Calculated properties

Within HSE06, germanium-site tantalum (Ta_Ge) in Ge₄Se₃S (space group P1̄) (ordered alloy, 2i site coordinated by 1 S and 2 Se, mean distance 2.53 Å) is found to have a distance from the Ta atom to its nearest neighbour, S (charge +3) of 2.21 Å, a displacement of the Ta atom from the lattice site (charge +3) of 0.51 Å, a distance from the Ta atom to its nearest neighbour, S (charge +2) of 2.36 Å, a displacement of the Ta atom from the lattice site (charge +2) of 0.49 Å, a distance from the Ta atom to its nearest neighbour, S (charge +1) of 2.47 Å and a displacement of the Ta atom from the lattice site (charge +1) of 0.57 Å.

A tantalum interstitial (Taᵢ) in Zn₄SeS₃ (space group P4̄3m) (ordered alloy) was studied in DD-RSH-CAM, where its distance from the Ta atom to its nearest neighbour, S (charge +5) equals 2.27 Å, its distance from the Ta atom to its nearest neighbour, S (charge +4) equals 2.56 Å, its distance from the Ta atom to its nearest neighbour, S (charge +3) equals 2.57 Å, its distance from the Ta atom to its nearest neighbour, S (charge +2) equals 2.62 Å, its distance from the Ta atom to its nearest neighbour, Zn (charge +1) equals 2.52 Å and its distance from the Ta atom to its nearest neighbour, S (charge -1) equals 2.44 Å.